Simulation summary

Formula & Symmetry & Case & Functional & Remark & Result \\
\hline
In$_2$AlP$_2$Bi & No. 164 & - & PBEsol & - & bulk modulus 69 GPa \\
gallium selenide (GaSe) & No. 194 & started as NiAs type & r2SCAN+rVV10 & doubtful: it includes the strain energy of another functional's geometry & energy relative to the P63/mmc structure 289.2 meV/atom \\
CsTlCaBrI$_3$ & No. 44 & - & HSE06 & - & computed smallest direct gap 4.230 eV \\
Ta2Li & P21/m & at 10 GPa & r2SCAN & - & density of states within about 0.2 eV of the Fermi level 0.812 states/eV per atom \\
KTlPdCl$_3$Br & No. 6 & - & LC-ωPBE+SOC & - & bulk modulus 13 GPa \\
D03 Cu$_3$Al & - & - & AM05 & - & lowest optical phonon at the zone centre (negative if imaginary) 163.7 cm⁻¹ \\
TiV$_2$Ga$_3$ & No. 65 & -2.4% uniaxial strain along [010] & PBEsol & - & density of states within about 0.2 eV of the Fermi level 0.533 states/eV per atom; energy relative to the unstrained cell 2.425 meV/atom; uniaxial stress, positive in tension -2.238 GPa \\
Ag$_7$Sn & No. 225 & - & r2SCAN+SOC & - & volume 18.0 Å³/atom \\
half-Heusler NbIrGe & - & - & LDA & - & mean electron mass 0.22 m_e \\
Cs$_2$TeN$_2$ & No. 166 & - & HSE06 & - & lattice constant a 6.393 Å; lattice constant c 15.79 Å; density 3.757 g/cm³; mean distance to the nearest neighbour 2.583 Å \\
Rb2Mg2AsSb & P4mm & - & PBEsol & - & elastic constant C13 13.43 GPa; elastic constant C33 32.55 GPa; elastic constant C44 11.12 GPa; Poisson's ratio (Hill average) 0.229; longitudinal speed of sound in a polycrystal 3.441 km/s; transverse speed of sound in a polycrystal 2.041 km/s \\
nickel metasilicate (NiSiO$_3$) & No. 148 & -1.5% uniaxial strain along [0001] & PBEsol+U+SOC & - & net moment 0.40 μB/atom \\